Computed values

## NiPtO₂(OH)₂ (Fdd2)
a study of an altermagnet's splitting in HSE06 (with r2SCAN's k-mesh correction) results
remark: from a coarse k-mesh
mean altermagnetic splitting in HSE06: 0.044 eV

## CuFeO(PO₄) (Pnma)
a study of an altermagnet's splitting in HSE06 (with r2SCAN's k-mesh correction) results
remark: from a coarse k-mesh
mean altermagnetic splitting in HSE06: 0.019 eV

## RbW2I2Br5 (Fdd2)
a study of an altermagnet's splitting in HSE06 (with r2SCAN+U's k-mesh correction) results
remark: from a coarse k-mesh
mean altermagnetic splitting in HSE06: 0.040 eV

## Cu2FeSiS4 (Pmn21)
a test of r2SCAN's magnetic order (no splitting calculated) results
mean altermagnetic splitting in HSE06: 0.000 eV

## BaRu₂O₅F₂ (C2)
a test of r2SCAN+rVV10's magnetic order (no splitting calculated) results
mean altermagnetic splitting in HSE06: 0.000 eV

## Fe₂GeO₄F (C2/c)
a study of an altermagnet's splitting in HSE06 (with r2SCAN+U's k-mesh correction) results
remark: from a coarse k-mesh
mean altermagnetic splitting in HSE06: 0.214 eV

## MgMn₃Te₄ (Fdd2)
a study of an altermagnet's splitting in HSE06 (with r2SCAN+rVV10's k-mesh correction) results
remark: from a coarse k-mesh
mean altermagnetic splitting in HSE06: 0.136 eV

## LiNiO2 (C2/c)
a test of r2SCAN's magnetic order (no splitting calculated) results
mean altermagnetic splitting in HSE06: 0.000 eV

## Rb₂RuBr₄F₂ (I4/mmm)
a test of r2SCAN+rVV10's magnetic order (no splitting calculated) results
mean altermagnetic splitting in HSE06: 0.000 eV

## NaMnSb (P4/nmm)
a test of r2SCAN+rVV10's magnetic order (no splitting calculated) results
mean altermagnetic splitting in HSE06: 0.000 eV

## Cr₂TiO₅ (Cc)
a test of r2SCAN+U's magnetic order (no splitting calculated) results
mean altermagnetic splitting in HSE06: 0.000 eV

## CdMn₂OSe₂ (I4̄m2)
a study of an altermagnet's splitting in HSE06 (with r2SCAN+rVV10's k-mesh correction) results
mean altermagnetic splitting in HSE06: 0.326 eV

## β-dinickel diphosphate
a test of r2SCAN+U's magnetic order (no splitting calculated) results
mean altermagnetic splitting in HSE06: 0.000 eV

## ferric fluoride (FeF₃) (P6₃22)
a study of an altermagnet's splitting in HSE06 (with r2SCAN+U's k-mesh correction) results
remark: from a coarse k-mesh
mean altermagnetic splitting in HSE06: 0.059 eV

## LaCrSe₃ (Pnma)
a test of r2SCAN's magnetic order (no splitting calculated) results
mean altermagnetic splitting in HSE06: 0.000 eV

## CaFeF₅ (C2/c)
a study of an altermagnet's splitting in HSE06 (with r2SCAN+U's k-mesh correction) results
mean altermagnetic splitting in HSE06: 0.024 eV